{"formula": "Co2Au3In2Bi", "sg": "Pmm2", "case": "at p = 4 GPa", "xc": "DFT-PBEsol", "longest Au–X distance (X = first-shell neighbor) [Å]": 3.412, "volumetric change [%]": -3.994}
{"formula": "Ta4Pd3Au", "sg": "Pm", "case": "+1% (100) biaxial strain", "xc": "DFT (r2SCAN)", "longest Au–X distance (X = first-shell neighbor) [Å]": 2.815}